Task: estimate the SevenNet-l3i5 (machine-learned potential) result for InAlAsBi (space group R3m, No. 160) (remark: without LO-TO splitting).
Answer: maximum zone-center phonon frequency (no LO-TO splitting) 286 1/cm